Calculated properties

Within DFT (LDA), L12 Pt3In (uniaxial strain ∥ [001]: +3.6%) (remark: doubtful) is found to have a strain energy per atom of 10.22 meV per atom.

Hf3PtS3Se5 [P3m1] (+2% biaxial strain parallel to (0001), zero out-of-plane strain) was studied in HISS+SOC, where its theoretical bandgap energy equals 1.12 eV.

Within r2SCAN+D3(BJ), HfZrS3Te [P3m1] is found to have an E_form of -1.65 eV atom⁻¹.

LiSbS2 [Pnma] was studied in r2SCAN+D3(BJ), where its average volume per atom equals 21.7 Å³/atom.

Within DFT (PBEsol), Ti2WNi [Fm-3m] is found to have a lowest zone-center optical phonon frequency (negative if imaginary) of 190.5 cm-1, a dimensionless electron–phonon coupling λel-ph of 0.121 and an electron mean free path at room temperature of 13.78 nm.

Within M06-SX, LaPtI [P-3m1] ((0001)-plane biaxial strain: +0.75%) is found to have a theoretical bandgap energy of 1.35 eV.

Within DFT (PBEsol), TiNbMo2O6 [R3] is found to have a theoretical bandgap energy of 0.00 eV.

Measurements on GaN (zincblende, F-43m) at ambient pressure find a band gap of 3.3 eV (low temperature). beta-GaN (P = 3 GPa) was studied in DSH, where its theoretical minimum direct band gap equals 3.497 eV.

Ta2Si [I4/mcm] (+1.2% biaxial strain in the (110) plane) was studied in PET-OMAD-S (machine-learned potential) (remark: without LO-TO splitting), where its ω_max(Γ) equals 388 cm-1.

TaMo3Se7Te [P3m1] (P = 1.5 GPa) was studied in HSE06+D3(BJ), where its average volume per atom equals 19.3 Å³/atom.

Co3Ni [Pm-3m] (P = 3 GPa) was studied in HISS, where its average volume per atom equals 11.1 Å³/atom.

TiMoN [P4/nmm] was studied in DFT (r2SCAN), where its electronic density of states near the Fermi level (within about 0.4 eV) equals 0.524 states/eV per atom.

Within PET-OMAD-S (machine-learned potential), YHfZn4 [P4/mmm] is found to have a C44 of 59.19 GPa, an isotropic Poisson ratio (VRH) of 0.300, a polycrystalline P-wave velocity of 4.036 km s⁻¹, a polycrystalline transverse sound velocity of 2.158 km s⁻¹ and a θD from elastic constants of 277.5 K.

Within PET-OMat-S (machine-learned potential), Na2AgCuSe2 [P-6m2] is found to have a VRH shear modulus G of 13.95 GPa, an E_Hill of 36.66 GPa, a C11 of 90.50 GPa, a C12 of 53.25 GPa, a C13 of 16.05 GPa and a C33 of 25.26 GPa.

GaAl2P3 [C2221] was studied in DFT (PBEsol), where its E_form equals -0.52 eV atom⁻¹.

MnPd2PtO6 [Cmmm] ((001)-plane biaxial strain: +0.75%) was studied in MACE-MPA-0 (machine-learned potential), where its average volume per atom equals 11.8 Å³/atom.